First-principles data

CrLaSe$_{3}$ (space group Pnma); r²SCAN; VBM-referenced center of mass of the occupied Se 4p partial DOS -3.18 eV
MgCeBa$_{3}$S$_{6}$ (space group R$\bar{3}$c); r2SCAN+rVV10; VBM-referenced center of mass of the occupied S 3p partial DOS -1.33 eV
CrKP$_{2}$Se$_{4}$S$_{3}$ (space group C2); r2SCAN+rVV10; VBM-referenced center of mass of the occupied Se 4p partial DOS -2.12 eV; occupation n_3p per S atom 4.5; VBM-referenced center of mass of the occupied S 3p partial DOS -3.00 eV
RuPbCl$_{6}$ (space group C2/m); r2SCAN+rVV10; VBM-referenced center of mass of the occupied Cl 3p partial DOS -2.76 eV
Ba$_{4}$Ge$_{3}$S$_{9}$Cl$_{2}$ (space group P6$_{3}$); r2SCAN+rVV10; VBM-referenced center of mass of the occupied S 3p partial DOS -1.46 eV; occupation n_3p per Cl atom 5.8; VBM-referenced center of mass of the occupied Cl 3p partial DOS -2.34 eV
InRb$_{4}$I$_{5}$ (space group I4); r2SCAN+rVV10; VBM-referenced center of mass of the occupied I 5p partial DOS -1.65 eV
HgFrSbTe$_{3}$ (space group P2$_{1}$/m); r2SCAN+rVV10; VBM-referenced center of mass of the occupied Te 5s partial DOS -10.58 eV; occupation n_5p per Te atom 4.6; VBM-referenced center of mass of the occupied Te 5p partial DOS -1.83 eV
hexagonal gallium(II) telluride; r2SCAN+rVV10; VBM-referenced center of mass of the occupied Te 5p partial DOS -3.11 eV
BiFrTe$_{2}$ (space group R$\bar{3}$m); r2SCAN+rVV10; VBM-referenced center of mass of the occupied Te 5p partial DOS -1.24 eV
In$_{5}$AuS$_{8}$ (space group F$\bar{4}$3m); r²SCAN; VBM-referenced center of mass of the occupied S 3p partial DOS -2.96 eV
NpMnKTe$_{3}$ (space group P2$_{1}$/m); r2SCAN+rVV10; VBM-referenced center of mass of the occupied Np 5f partial DOS -0.93 eV; occupation n_5s per Te atom 1.7; VBM-referenced center of mass of the occupied Te 5s partial DOS -11.03 eV; occupation n_5p per Te atom 4.7; VBM-referenced center of mass of the occupied Te 5p partial DOS -2.57 eV
GaK$_{2}$Sb$_{2}$ (space group Pnma); r2SCAN+rVV10; VBM-referenced center of mass of the occupied Sb 5s partial DOS -8.40 eV; occupation n_5p per Sb atom 3.8; VBM-referenced center of mass of the occupied Sb 5p partial DOS -1.54 eV
In$_{3}$NaRb$_{2}$Br$_{6}$ (space group C2/m); r2SCAN+rVV10; VBM-referenced center of mass of the occupied Br 4p partial DOS -2.09 eV
SrCuScSeS2 (space group Cmcm); r²SCAN; VBM-referenced center of mass of the occupied S 3p partial DOS -3.16 eV
HgYRbTe$_{3}$ (space group Cmcm); r2SCAN+rVV10; VBM-referenced center of mass of the occupied Te 5s partial DOS -10.73 eV; occupation n_5p per Te atom 4.8; VBM-referenced center of mass of the occupied Te 5p partial DOS -1.96 eV
Gd$_{2}$SCl$_{4}$ (space group C2/c); r²SCAN; VBM-referenced center of mass of the occupied Cl 3p partial DOS -2.35 eV
Cs2TlInI4 (space group P2/m); r2SCAN+rVV10; VBM-referenced center of mass of the occupied In 5s partial DOS -2.50 eV; occupation n_5p per In atom 0.9; occupation n_5p per I atom 5.5; VBM-referenced center of mass of the occupied I 5p partial DOS -1.57 eV
LuCsS$_{2}$ (space group P6$_{3}$/mmc); r2SCAN+rVV10; VBM-referenced center of mass of the occupied S 3p partial DOS -1.58 eV
C8H12ClCu (space group P-1); r2SCAN+rVV10; VBM-referenced center of mass of the occupied Cl 3p partial DOS -2.77 eV
ordered SnBr$_{0.5}$Cl$_{1.5}$ (space group C2/m); r2SCAN+rVV10; VBM-referenced center of mass of the occupied Cl 3p partial DOS -2.44 eV
VSnKTe$_{4}$ (space group Pm); r2SCAN+rVV10; VBM-referenced center of mass of the occupied V 3d partial DOS -1.40 eV; occupation n_5s per Te atom 1.8; VBM-referenced center of mass of the occupied Te 5s partial DOS -10.86 eV; occupation n_5p per Te atom 4.5; VBM-referenced center of mass of the occupied Te 5p partial DOS -2.27 eV
CaGa2Te4 (space group I422); r2SCAN+rVV10; VBM-referenced center of mass of the occupied Te 5p partial DOS -2.17 eV
BaCuCmTe$_{3}$ (space group Cmcm); r2SCAN+rVV10; centroid of the occupied Cm 5f PDOS (VBM set to zero) -3.51 eV; occupation n_5s per Te atom 1.7; VBM-referenced center of mass of the occupied Te 5s partial DOS -10.86 eV; occupation n_5p per Te atom 4.8; VBM-referenced center of mass of the occupied Te 5p partial DOS -2.49 eV
GaTl$_{3}$Rb$_{2}$Br$_{6}$ (space group C2/m); r2SCAN+rVV10; VBM-referenced center of mass of the occupied Ga 4s partial DOS -3.06 eV; occupation n_4p per Ga atom 0.9; occupation n_4p per Br atom 5.5; VBM-referenced center of mass of the occupied Br 4p partial DOS -1.89 eV